formula; space group; case; method; remark; net spin moment [μB/atom]
Ti2CrCN2; Immm; (010) surface plane, film thickness 8.3 Å; MS-B86bl; -; 0.44
Heusler HoAu2In; -; (110) surface plane, film thickness 4.9 Å; WC; doubtful: the run may have ended in a false, metastable or unconverged electronic or spin state; 0.87
TiCl3 (titanium trichloride); C2/c; -; rVV10; -; 0.25
Sr2Bi2NiTe2O12; R-3; -; HSE; -; 0.11